Calculations on Mo3Os2SiC in Fd-3m, no. 227 (along: 1 0 0) with GGA-PBEsol yield an ideal tensile strength (ITS) of 34.1 GPa and an elongation at peak tensile stress of 16 %.